amorphous SiOₓ with x = 1.5 (modelled as Si44O66), reaction Si-Si + H2 → Si-H + H-Si of one molecule with one Si-Si bond, at one 2.36 Å bond picked for a low transition state, with the attacked Si bonded to 2 O and 2 Si, and the leaving Si to 2 O and 2 Si at angles of 97°, 115° and 117° to the bond by r²SCAN+rVV10 (remark: the glass is a bond-switching model) => zero-point vibrational energy correction for the pre-reactive complex with respect to the separated molecule and glass 0.14 eV, ZPE correction to ΔE<sub>rxn</sub> (relative to the separated gas molecule and glass) 0.21 eV